Calculated properties

Compound	Case	Functional	Distance between Ru and its nearest neighbor Al in the +2 charge state [Å]	Distance between Ru and its nearest neighbor Al in the +1 charge state [Å]
luzonite-type AlGa3As4	Ru interstitial, an ordered alloy	HSE06	2.56	2.53